Simulation summary

Q: What does scalar-relativistic r2SCAN give for a pair of neutral Al and Tc atoms in vacuum (lowest electronic state found, the interaction energy over the bare nuclei's repulsion) (remark: not checked against measurements; r2SCAN's free Tc atom has a configuration that isn't the lowest in CCSD(T))?
A: The screening function (0.9 Å apart) is 0.0171, the screening function (1 Å apart) is 0.0122, the screening function (1.1 Å apart) is 0.00853, the screening function (1.2 Å apart) is 0.00593, the screening function (1.3 Å apart) is 0.00405 and the screening function (1.4 Å apart) is 0.00273.

Q: What does scalar-relativistic r2SCAN give for a pair of neutral Cu and Zr atoms in vacuum (lowest electronic state found, the interaction energy over the bare nuclei's repulsion) (remark: not checked against measurements; r2SCAN's free Zr atom has a configuration that isn't the lowest in CCSD(T))?
A: The screening function (0.9 Å apart) is 0.0100, the screening function (1 Å apart) is 0.00682, the screening function (1.1 Å apart) is 0.00467, the screening function (1.2 Å apart) is 0.00317, the screening function (1.3 Å apart) is 0.00212 and the screening function (1.4 Å apart) is 0.00139.

Q: What does scalar-relativistic r2SCAN give for a pair of neutral V and Ni atoms in vacuum (lowest electronic state found, the interaction energy over the bare nuclei's repulsion) (remark: not checked against measurements)?
A: The screening function (0.5 Å apart) is 0.0593, the screening function (0.6 Å apart) is 0.0362 and the screening function (0.7 Å apart) is 0.0230.

Task: estimate the scalar-relativistic r2SCAN result for a pair of neutral Ar and Ga atoms in vacuum (lowest electronic state found, the interaction energy over the bare nuclei's repulsion) (remark: not checked against measurements).
Answer: screening function (0.5 Å apart) 0.0675, screening function (0.6 Å apart) 0.0437, screening function (0.7 Å apart) 0.0293, screening function (0.8 Å apart) 0.0206, screening function (0.9 Å apart) 0.0152 and screening function (1 Å apart) 0.0113

Task: estimate the scalar-relativistic r2SCAN result for a pair of neutral Nb and Sb atoms in vacuum (lowest electronic state found, the interaction energy over the bare nuclei's repulsion) (remark: not checked against measurements).
Answer: screening function (1.4 Å apart) 0.00233, screening function (1.5 Å apart) 0.00164, screening function (1.6 Å apart) 0.00113, screening function (1.8 Å apart) 0.000474, screening function (2 Å apart) 9.3e-05 and screening function (2.2 Å apart) -0.000107

Q: What does scalar-relativistic r2SCAN give for a pair of neutral Sc and Kr atoms in vacuum (lowest electronic state found, the interaction energy over the bare nuclei's repulsion) (remark: not checked against measurements)?
A: The screening function (0.25 Å apart) is 0.188, the screening function (0.3 Å apart) is 0.147, the screening function (0.35 Å apart) is 0.119, the screening function (0.4 Å apart) is 0.0960, the screening function (0.45 Å apart) is 0.0759 and the screening function (0.5 Å apart) is 0.0612.

Task: estimate the scalar-relativistic r2SCAN result for a pair of neutral Be and Mo atoms in vacuum (lowest electronic state found, the interaction energy over the bare nuclei's repulsion) (remark: not checked against measurements).
Answer: screening function (1.4 Å apart) 0.00358, screening function (1.5 Å apart) 0.00259, screening function (1.6 Å apart) 0.00180, screening function (1.8 Å apart) 0.000632, screening function (2 Å apart) -0.000174 and screening function (2.2 Å apart) -0.000734

Task: estimate the scalar-relativistic r2SCAN result for a pair of neutral Ge and Au atoms in vacuum (lowest electronic state found, the interaction energy over the bare nuclei's repulsion) (remark: not checked against measurements).
Answer: screening function (0.35 Å apart) 0.0838, screening function (0.4 Å apart) 0.0657, screening function (0.45 Å apart) 0.0522, screening function (0.5 Å apart) 0.0415, screening function (0.6 Å apart) 0.0261 and screening function (0.7 Å apart) 0.0170

Task: estimate the scalar-relativistic r2SCAN result for a pair of neutral N and Cr atoms in vacuum (lowest electronic state found, the interaction energy over the bare nuclei's repulsion) (remark: not checked against measurements).
Answer: screening function (0.1 Å apart) 0.498, screening function (0.125 Å apart) 0.434, screening function (0.15 Å apart) 0.381, screening function (0.2 Å apart) 0.293, screening function (0.25 Å apart) 0.226 and screening function (0.3 Å apart) 0.179

Task: estimate the scalar-relativistic r2SCAN result for an isolated pair of neutral Sc and Hf atoms (lowest electronic state found, the interaction energy over the bare nuclei's repulsion) (remark: not checked against measurements).
Answer: screening function (0.3 Å apart) 0.118, screening function (0.35 Å apart) 0.0917, screening function (0.4 Å apart) 0.0717, screening function (0.45 Å apart) 0.0562, screening function (0.5 Å apart) 0.0445 and screening function (0.6 Å apart) 0.0291

Task: estimate the scalar-relativistic r2SCAN result for an isolated pair of neutral Li and Xe atoms (lowest electronic state found, the interaction energy over the bare nuclei's repulsion) (remark: not checked against measurements).
Answer: screening function (0.8 Å apart) 0.0335, screening function (0.9 Å apart) 0.0256, screening function (1 Å apart) 0.0200, screening function (1.1 Å apart) 0.0159, screening function (1.2 Å apart) 0.0126 and screening function (1.3 Å apart) 0.00992

Task: estimate the scalar-relativistic r2SCAN result for a pair of neutral Mn and Sb atoms in vacuum (lowest electronic state found, the interaction energy over the bare nuclei's repulsion) (remark: not checked against measurements).
Answer: screening function (0.3 Å apart) 0.132, screening function (0.35 Å apart) 0.104, screening function (0.4 Å apart) 0.0835, screening function (0.45 Å apart) 0.0680, screening function (0.5 Å apart) 0.0552 and screening function (0.6 Å apart) 0.0355

Task: estimate the scalar-relativistic r2SCAN result for a pair of neutral Mn and Y atoms in vacuum (lowest electronic state found, the interaction energy over the bare nuclei's repulsion) (remark: not checked against measurements).
Answer: screening function (0.25 Å apart) 0.178, screening function (0.3 Å apart) 0.142, screening function (0.35 Å apart) 0.110, screening function (0.4 Å apart) 0.0870, screening function (0.45 Å apart) 0.0703 and screening function (0.5 Å apart) 0.0573

Task: estimate the scalar-relativistic r2SCAN result for a pair of neutral Al and Nb atoms in vacuum (lowest electronic state found, the interaction energy over the bare nuclei's repulsion) (remark: not checked against measurements).
Answer: screening function (0.5 Å apart) 0.0692, screening function (0.6 Å apart) 0.0462, screening function (0.7 Å apart) 0.0327, screening function (0.8 Å apart) 0.0242, screening function (0.9 Å apart) 0.0183 and screening function (1 Å apart) 0.0136

Q: What does scalar-relativistic r2SCAN give for a pair of neutral B and Cs atoms in vacuum (lowest electronic state found, the interaction energy over the bare nuclei's repulsion) (remark: not checked against measurements)?
A: The screening function (0.2 Å apart) is 0.266, the screening function (0.25 Å apart) is 0.207, the screening function (0.3 Å apart) is 0.164, the screening function (0.35 Å apart) is 0.133, the screening function (0.4 Å apart) is 0.111 and the screening function (0.5 Å apart) is 0.0781.

Q: What does scalar-relativistic r2SCAN give for an isolated pair of neutral Tc and Tl atoms (lowest electronic state found, the interaction energy over the bare nuclei's repulsion) (remark: not checked against measurements; r2SCAN's free Tc atom has a configuration that isn't the lowest in CCSD(T); lacks spin-orbit coupling, which matters here)?
A: The screening function (1.1 Å apart) is 0.00403, the screening function (1.2 Å apart) is 0.00290, the screening function (1.3 Å apart) is 0.00209, the screening function (1.4 Å apart) is 0.00151, the screening function (1.5 Å apart) is 0.00108 and the screening function (1.6 Å apart) is 0.000756.

Q: What does scalar-relativistic r2SCAN give for a pair of neutral Rb and Hg atoms in vacuum (lowest electronic state found, the interaction energy over the bare nuclei's repulsion) (remark: not checked against measurements)?
A: The screening function (0.35 Å apart) is 0.0827, the screening function (0.4 Å apart) is 0.0653, the screening function (0.45 Å apart) is 0.0517, the screening function (0.5 Å apart) is 0.0409, the screening function (0.6 Å apart) is 0.0265 and the screening function (0.7 Å apart) is 0.0181.

Task: estimate the scalar-relativistic r2SCAN result for an isolated pair of neutral Se and Xe atoms (lowest electronic state found, the interaction energy over the bare nuclei's repulsion) (remark: not checked against measurements).
Answer: screening function (2.2 Å apart) 0.000141, screening function (2.4 Å apart) 7.93e-05, screening function (2.6 Å apart) 7.12e-05, screening function (2.8 Å apart) 4.57e-05, screening function (3 Å apart) 2.01e-05 and screening function (3.25 Å apart) 4.55e-06

Q: What does scalar-relativistic r2SCAN give for a pair of neutral Br and Sr atoms in vacuum (lowest electronic state found, the interaction energy over the bare nuclei's repulsion) (remark: not checked against measurements)?
A: The screening function (0.7 Å apart) is 0.0242, the screening function (0.8 Å apart) is 0.0172, the screening function (0.9 Å apart) is 0.0126, the screening function (1 Å apart) is 0.00943, the screening function (1.1 Å apart) is 0.00703 and the screening function (1.2 Å apart) is 0.00526.

Q: What does scalar-relativistic r2SCAN give for an isolated pair of neutral Li and Tc atoms (lowest electronic state found, the interaction energy over the bare nuclei's repulsion) (remark: not checked against measurements; r2SCAN's free Tc atom has a configuration that isn't the lowest in CCSD(T))?
A: The screening function (1.2 Å apart) is 0.00634, the screening function (1.3 Å apart) is 0.00453, the screening function (1.4 Å apart) is 0.00325, the screening function (1.5 Å apart) is 0.00221, the screening function (1.6 Å apart) is 0.00148 and the screening function (1.8 Å apart) is 0.000588.

Task: estimate the scalar-relativistic r2SCAN result for a pair of neutral C and Cl atoms in vacuum (lowest electronic state found, the interaction energy over the bare nuclei's repulsion) (remark: not checked against measurements).
Answer: screening function (0.35 Å apart) 0.175, screening function (0.4 Å apart) 0.142, screening function (0.45 Å apart) 0.118, screening function (0.5 Å apart) 0.0993, screening function (0.6 Å apart) 0.0736 and screening function (0.7 Å apart) 0.0544

Q: What does scalar-relativistic r2SCAN give for a pair of neutral Sc and Sr atoms in vacuum (lowest electronic state found, the interaction energy over the bare nuclei's repulsion) (remark: not checked against measurements)?
A: The screening function (1.2 Å apart) is 0.00643, the screening function (1.3 Å apart) is 0.00474, the screening function (1.4 Å apart) is 0.00350, the screening function (1.5 Å apart) is 0.00257, the screening function (1.6 Å apart) is 0.00187 and the screening function (1.8 Å apart) is 0.000979.

Task: estimate the scalar-relativistic r2SCAN result for a pair of neutral Al and Ag atoms in vacuum (lowest electronic state found, the interaction energy over the bare nuclei's repulsion) (remark: not checked against measurements).
Answer: screening function (1.8 Å apart) 0.000216, screening function (2 Å apart) -0.000221 and screening function (2.2 Å apart) -0.000454

Task: estimate the scalar-relativistic r2SCAN result for a pair of neutral Li and Ti atoms in vacuum (lowest electronic state found, the interaction energy over the bare nuclei's repulsion) (remark: not checked against measurements; r2SCAN's free Ti atom has a configuration that isn't the lowest in CCSD(T)).
Answer: screening function (0.5 Å apart) 0.0982, screening function (0.6 Å apart) 0.0721, screening function (0.7 Å apart) 0.0538, screening function (0.8 Å apart) 0.0396, screening function (0.9 Å apart) 0.0285 and screening function (1 Å apart) 0.0203